{"compound": "orthorhombic Na2NiO2", "space_group": "Cmc21", "system": "Cr_Ni, substitution level 1/6", "method": "DFT (PBEsol)", "remark": "doubtful", "calculated widest gap in the density of states around E_F [eV]": 0.250}